Computed values

compound; symmetry; system; theory; remark; result
monoclinic HfO2; P21/c; W on Hf's site next to Zr on Hf's site, charge 0, spin 1, about C1 symmetry, nucleus: W with 7 O at 2.02 to 2.20 Å, part of the defect and with the most spin; DD-PBE0 on HSE06 geometries; -; spin density integrated over the atom's Voronoi cell 1.504 electrons
a-InZnO (In:Zn = 1:2); -; Zn atom (bonded to 4 O at 1.90 to 2.12 Å), melt-quench model no. 7, without defects; r2SCAN with semicore states; "such values missed their lab check; a learned potential made the glass"; ⁶⁷Zn quadrupolar coupling constant C_Q 26.3 MHz
surface step SiH₄* + Br* → SiH₃* + HBr* on the Si-terminated NbSi₂(10-12) surface carrying 6.5 preadsorbed Br per nm²; -; lateral cell area: 1.53 nm²; optB88-vdW//rev-vdW-DF2; "the same calculation in rev-vdW-DF2 missed its lab check on clean surfaces' barriers; the surface itself rearranges; the barrier may be too high, as the path starts above the reactants' lowest state; the layer rearranges into a higher form than its reference, and a lower one may exist"; "activation energy E_a (reference: reactants adsorbed separately) 2.20 eV; reverse activation energy relative to the separately adsorbed products 1.54 eV"
wurtzite-phase Al₀.₆₇Sc₀.₃₃N (0001) layer between two grounded Ti-terminated TiN (111) contacts; -; 8 cation planes thick, ordered alloy with zigzag chains of the rarer cation, rock-salt TiN strained to fit the film, single domain, with In in place of all the outermost cations at its top interface, polarized toward the top interface, at the interface that the polarization points away from; r2SCAN+rVV10; "not checked against measurements; the electrode is strained by up to 5.6%; an interface reacted"; "areal density of N(film)–Ti(electrode) contacts 25.3 per nm²; d_min(N_film–Ti_electrode) 2.23 Å; mean contact distance between the film's nitrogen and the electrode's titanium atoms 2.30 Å; areal density of Al(film)–Ti(electrode) contacts 14.5 per nm²; d_min(Al_film–Ti_electrode) 2.62 Å; mean contact distance between the film's aluminum and the electrode's titanium atoms 2.86 Å"